Computed values

According to DFT (r2SCAN), Ce on Ta's site in Ta3N5 (space group Cmcm) (on the 4c site with 6 N neighbours at a mean 2.08 Å) (remark: this charge state isn't settled) has a r_min(Ce–N), charge state q = +3 of 2.26 Å, an off-center displacement of Ce (charge state +3) of 0.29 Å, a r_min(Ce–N), charge state q = +2 of 2.26 Å and an off-center displacement of Ce (charge state +2) of 0.26 Å.